Computed values

With r2SCAN, we obtain for the tetragonal CrLaAsO(110) surface (space group P4/nmm) (outermost layer Cr (out of CrO), subsurface LaAs and, on the other side, outermost layer O (out of CrO), subsurface LaAs) a γ_avg of 1.82 J/m^2 and an isotropic part of the mean tensile surface stress of -0.1 N/m. Calculations on the orthorhombic Ba3SiO(011) surface (space group Imma) (outermost layer Ba, subsurface O and, on the other side, outermost layer Si, subsurface 2 Ba) with r2SCAN+rVV10 yield a γ_avg of 0.82 J/m^2 and an isotropic part of the mean tensile surface stress of 0.5 N/m. Calculations on the (0001) surface of ScRe2 (space group P63/mmc) (ending in Re over Sc and, on the other side, ending in Sc over 3 Re) with r2SCAN yield a γ_avg of 2.77 J/m^2 and an isotropic part of the mean tensile surface stress of 2.5 N/m. Calculations on the (01-12) surface of BiInSe2 (space group R3m) (ending in half a plane of In over Se) with r2SCAN+rVV10 yield a γ_avg of 0.44 J/m^2, an offset of the empty surface band minimum below the bulk CBM of 0.40 eV and an isotropic part of the mean tensile surface stress of 0.3 N/m. Calculations on the monoclinic Cu2GeS3(11-1) surface (outermost layer CuGe, subsurface 2 S and CuGe and, on the other side, outermost layer 2 S, subsurface 2 Cu) with r2SCAN yield a γ_avg of 0.56 J/m^2 and an isotropic part of the mean tensile surface stress of 0.1 N/m. With r2SCAN, we obtain for the monoclinic Be2ZnTe3(101) surface (space group Cc) (outermost layer Te, subsurface ZnBe2Te) a γ_avg of 0.39 J/m^2, an offset of the empty surface band minimum below the bulk CBM of 0.27 eV and an isotropic part of the mean tensile surface stress of 0.3 N/m. With r2SCAN, we obtain for the hexagonal GaMgTm(10-10) surface (space group P-62m) (outermost layer Ga, subsurface Tm and, on the other side, outermost layer Mg, subsurface GaMgTm) a γ_avg of 1.42 J/m^2 and an isotropic part of the mean tensile surface stress of 1.0 N/m. With r2SCAN, we obtain for the (0001) surface of Mg3Rh4Sb (space group R-3m) (ending in half a plane of Rh over Sb and, on the other side, ending in half a plane of Rh over Mg) a γ_avg of 1.87 J/m^2 and an isotropic part of the mean tensile surface stress of 1.8 N/m.